Q: What does r²SCAN0 give for Heusler LiPd2Ge?
A: The lattice constant a is 5.988 Å.
Experiment gives it a = 6.01 Å (Heusler (L2_1A type), X-ray diffraction).